Calculated properties

1. CoCuRb$_2$F$_6$ [C2/m]: PBE+U cell volume per atom 15.2 A^3/atom
2. NbBiPb$_2$O$_6$ [Amm2], uniaxial strain ε = -1% along [001]: CHGNet 0.3.0 (machine-learned potential) cell volume per atom 18.4 A^3/atom